compound; space group; method; result
AgPtTe4; #10; r2SCAN+rVV10; N(E_F) with SOC 0.43 per eV per atom
K2YPuTe4; #10; r2SCAN+rVV10; "electron effective mass m_n* (density of states) 12 mₑ; conduction band effective density of states N_c at 300 K 1e+21 cm⁻³; energy separation to the next conduction band of the same spin 0.02 eV; m_h* 0.65 mₑ; m_h* (DOS) 0.86 mₑ; effective valence band density of states (300 K) 2e+19 cm⁻³"
BiCoPdO6; P-31c; r2SCAN+U; "real part of the dielectric function at 633 nm 3.8; imaginary part of the dielectric function at 633 nm 4.9"
Fr2CuNbS4; #70; r2SCAN+rVV10; "electric field gradient (EFG) V_zz at niobium nuclei -5.49 ×10²¹ V/m²; electric field gradient asymmetry η at the niobium nucleus 0.41; Nb quadrupolar coupling magnitude 42.5 MHz; position of the highest-frequency peak in the niobium NQR spectrum 6.98 MHz; electric field gradient (EFG) V_zz at sulfur nuclei 3.78 ×10²¹ V/m²; electric field gradient asymmetry η at the sulfur nucleus 0.46"
LaCuON; #129; r2SCAN; "real part of the dielectric function at 633 nm 4.2; imaginary part of the dielectric function at 633 nm 2.8"
C9H18N4O2; #2; r2SCAN+rVV10; effective mass of electrons 4.50 mₑ
Mo2C (molybdenum hemicarbide); #166; r2SCAN; worst-axis resistivity scaling figure of merit ρ_0 × λ 11.0 ×10⁻¹⁶ Ω m²
CoHf6Cl15; #229; r2SCAN; cell volume per atom 23.9 Å3/atom